With r²SCAN+rVV10, we obtain for a gain peak (mostly the symmetric C-H stretch of CH3 bonded to N) in the infrared difference spectrum (after less before, reacting groups only, field normal to the surface, 20 cm-1 line width) of the step B-O-H* + Hf(NMe2)4 → B-O-Hf(NMe2)3* + HNMe2 (earlier: BCl3 binds at O-H and loses Cl as HCl, then H2O replaces the grafted group's Cl with OH, releasing HCl (twice)) on hydroxylated α-cristobalite SiO$_{2}$(101) (single silanols, 4.9 OH/nm²) (1.6 nm² cell) (remark: not checked against measurements; the product may have lower forms) an increase in I$_{IR}$ per cell, reported as one line of the same peak amplitude of 140 km/mol.